* a single Mg adatom on Ta(110): r²SCAN+rVV10 nearest-neighbor Ta distance at the lowest-energy site 2.88 Å, adatom z coordinate at its ground-state site, with the clean surface's topmost atom at z = 0 2.32 Å, Bader partial charge at the energetically preferred site 1.03 e, magnitude of the adatom's Hirshfeld magnetic moment (spin only) at the lowest-energy site 0.00 μ_B